First-principles data

Crystal & Symmetry & Case & Functional & Remark & Result \\
\hline
Ho₂Si₄CN₆ & #14 & H interstitial (Hᵢ), in the growth that favours it most & r2SCAN with HSE06 band edges & - & defect formation energy at the valence band maximum (q = +1) -0.88 eV; defect formation energy at the valence band maximum (q = -1) 4.55 eV \\
Cu₂MgSiSeS₃ & #8 & (111) face, Cu termination above S, from the bulk band edges & HSE & - & IP 6.0 eV \\
GaAlN2 & I-42d & (101) surface, ending in half a plane of N over Ga, from the bulk band edges & r²SCAN & - & IP 7.0 eV \\
Ba2Si & Pnma & (100) surface, ending in Ba over Ba, from the bulk band edges & r²SCAN & - & IP 1.9 eV \\
actinium trichloride & #176 & (123̄0) face, Cl termination above Cl, Ac and 2 Cl, from the bulk band edges & HSE & - & IP 8.7 eV \\
wurtzite gallium(III) nitride & #186 & Ga-Zn pair (Gaᵢ–Zn_{Ga}) & HSE & Zn_Ga–Ga_i(+2) has rearranged away from the named sites & complex binding energy for p-type limit, EF = Ev (positive if bound) 3.13 eV; complex binding energy for EF = Ev + Eg/2 (positive if bound) 3.47 eV \\
Cu₂CdGeSe₃S & #8 & (110) face, half a layer of Cd termination above Se & r²SCAN & - & avg. surface energy γs 0.51 J/m^2; mean direction-averaged surface stress (tensile positive) -0.1 N/m \\
zinc telluride & - & Siᵢ diffusion, zinc-blende, q = 0 & RPA+ on HSE06's orbitals & this method missed its lab check & 3D migration barrier 0.61 eV \\
SrLaRh₄ & #216 & (100) face, half a layer of Sr termination above 2 Rh & r²SCAN & - & specific surface energy 1.5 J/m^2 \\
AgCu₂PSe₄ & #121 & (001) face, half a layer of Cu termination above 2 Se, from the bulk band edges & HSE & - & electron affinity (EA) 4.0 eV \\
Pb2B2O5 & P1 & Tl on Pb's site, site 1a at 0.57 0.95 0.86, in the growth that favours it most & r2SCAN with HSE06 band edges & - & formation energy for EF in the middle of the band gap 0.23 eV \\
Ga0.633P0.367N & P63mc & random alloy & HSE & The cell didn't keep the structure that is given, since its atoms moved up to 2.7 Å from their sites, so its values are those of a distorted form; Its mixing energy is beyond any such alloy's, so the calculation probably failed & calculated band gap with SOC 1.32 eV \\
C7H7NO6Sr & P-1 & O vacancy, site 2i at 0.35 0.85 0.47, in equilibrium with the phases into which the crystal would decompose & r2SCAN+rVV10 with HSE06 band edges & - & formation energy for EF in the middle of the band gap 1.07 eV \\
hafnium orthosilicate & #141 & vacancy-Ti pair (Va_{Si}–Ti_{Hf}) & HSE & the host may rearrange around Ti_Hf–v_Si(-5); Ti_Hf–v_Si(-5) may not be converged; Ti_Hf–v_Si can rearrange into a lower defect; v_Si(-4) may not be converged; v_Si can rearrange into a lower defect & complex binding energy for Ti_{Hf}′ + Va_{Si}′′′′ ⇌ (Ti_{Hf}–Va_{Si})′′′′′ (positive if bound) -0.89 eV \\
cadmium telluromolybdate & #113 & - & r2SCAN+rVV10 & - & energy cost of exfoliation per unit area (ΔE_exf) 34.6 meV Å⁻²; exfoliation energy 53 meV/atom; ionization potential of the 2D sheet 8.29 eV \\
ZnPdF₆ & #148 & substitutional Cl impurity at the F site (Cl_{F}) & r2SCAN with HSE06 band edges & - & free-to-bound emission linewidth at 300 K (electron capture in charge state +1) 0.36 eV \\
HfZrO4 & Pc & Si on Hf's site next to Sr on Hf's site, an ordered alloy & HSE & - & complex binding energy for Si_{Hf}× + Sr_{Hf}′′ ⇌ (Si_{Hf}–Sr_{Hf})′′ (positive if bound) 0.79 eV \\
Mg₂TeS & #122 & (110) face, Mg termination above TeS, from the bulk band edges & r2SCAN+rVV10 & - & IP 6.1 eV \\
NaTl₂F₃ & #71 & - & r2SCAN+rVV10 & - & energy cost of exfoliation per unit area (ΔE_exf) 25.9 meV Å⁻²; exfoliation energy 75 meV/atom; ionization potential of the 2D sheet 5.08 eV; single-layer electron affinity 3.07 eV \\
TbNi₂B₂C & #139 & (112) face, B termination above TbNi₂C & r²SCAN & - & mean tensile surface stress (τ11 + τ22)/2 1.8 N/m \\
La2MnAgAs2O2 & P-4m2 & neutral Ag vacancy, Ag-rich & r²SCAN & - & defect formation energy 0.7 eV \\
Ti2.25Ta0.75Ge & I-4 & random alloy & r²SCAN & - & formation energy -0.5 eV/atom \\
KLi₃GeO₄ & #2 & (001) face, O termination above O and Li & r²SCAN & - & specific surface energy 0.7 J/m^2 \\
CoCu₃Al₄ & #123 & (001) face, half a layer of Cu termination above Al, Cu, Al and Co & r²SCAN & - & specific surface energy 1.4 J/m^2 \\
dimanganese arsenide & #129 & (001) face, Mn termination above As & r²SCAN & - & WF 3.6 eV \\
CaAl4O7 & C2/c & Li on Ca's site, in the growth that favours it most & r2SCAN with HSE06 band edges & - & formation energy for EF in the middle of the band gap 1.44 eV \\
monoclinic rubidium tantalate & - & substitutional C impurity at the O site (C_{O}), site 4i at 0.12 0 0.45 & DD-RSH-CAM & - & (4+/3+) CTL above the VBM 3.19 eV; (4+/3+) CTL below the CBM 3.81 eV; (3+/2+) CTL above the VBM 4.28 eV; (3+/2+) CTL below the CBM 2.71 eV; (2+/+) CTL above the VBM 4.29 eV; (2+/+) CTL below the CBM 2.70 eV \\
Hf₂Ru₃Sb₂ & #160 & (011̄5) face, Sb termination above Ru, from the bulk band edges & r²SCAN & - & electron affinity (EA) 3.4 eV \\
Cd₂GeP₄ & #62 & (101) face, 2 Cd termination above P & r²SCAN & - & energy of the lowest unoccupied surface state below the CBM 0.41 eV; mean tensile surface stress (τ11 + τ22)/2 0.6 N/m \\
monoclinic zirconium oxide & - & Ti-La pair (Ti_{Zr}–La_{Zr}) & r²SCAN & the host may rearrange around La_Zr–Ti_Zr(+2); the host may rearrange around La_Zr(+1) & complex binding energy for La_{Zr}• + Ti_{Zr}• ⇌ (La_{Zr}–Ti_{Zr})•• (positive if bound) 0.25 eV \\
HfVO4 & C2/m & (110) surface, ending in O over O and V, from the bulk band edges & HSE & - & IP 6.9 eV \\
Ga0.75Mo0.25P & F-43m & random alloy & r²SCAN & - & mean first-shell distance R for Ga–P pairs 2.36 Å; mean first-shell distance R for Mo–P pairs 2.42 Å \\